AuMgNa4 (No. 97) was studied in DFT (PBEsol), where its lattice constant a equals 7.846 Å and its lattice constant c equals 5.402 Å.
Phosphorus incorporated on the boron sublattice in anti-NiAs-type rhodium monoboride (1 in every 16 substituted) was studied in DFT (PBEsol), where its lattice constant a equals 3.409 Å, its lattice constant c equals 4.048 Å, its mean distance from the doped site to its 8 nearest neighbours equals 2.252 Å and its change in volume per atom equals 2.247 %.
Within DFT (PBE), MgZn3O4 (Cm) is found to have a lattice constant a of 11.96 Å, a lattice constant b of 3.292 Å and a lattice constant c of 5.677 Å.
Within DFT (PBE), InGaN2 (Pmn21) is found to have a lattice constant a of 3.385 Å, a lattice constant b of 5.943 Å, a lattice constant c of 5.477 Å, a density of 6.407 g/cm³, a mean distance to the nearest neighbour of 2.013 Å and a mean distance from In to its 4 nearest neighbours of 2.161 Å.
Within DFT (PBEsol), phosphorus on a lattice site (site 1 of 2) in tin (No. 194) (with 3.12% phosphorus) is found to have a lattice constant a of 4.601 Å, a lattice constant c of 14.96 Å and a mean distance from the doped site to its 4 nearest neighbours of 2.670 Å.
Gallium incorporated on the tin sublattice in ordered Sn0.2Si0.8C (No. 8) (1 in every 5 substituted) was studied in DFT (PBEsol), where its lattice constant a equals 10.51 Å, its lattice constant b equals 3.135 Å, its lattice constant c equals 7.773 Å, its mean distance from the doped site to its 4 nearest neighbours equals 2.036 Å and its change in volume per atom equals -1.081 %.
Cadmium incorporated on the indium sublattice in Cu2GaInO4 (No. 164) (1 in every 4 substituted) was studied in DFT (PBEsol), where its lattice constant a equals 3.136 Å, its lattice constant c equals 11.57 Å, its mean distance from the doped site to its 6 nearest neighbours equals 2.231 Å and its change in volume per atom equals 0.216 %.
SnSi2 (Imm2) was studied in DFT (PBEsol), where its lattice constant a equals 4.096 Å, its lattice constant b equals 12.29 Å, its lattice constant c equals 5.810 Å, its density equals 3.971 g/cm³, its mean distance to the nearest neighbour equals 2.433 Å and its shortest distance between two atoms other than H equals 2.349 Å.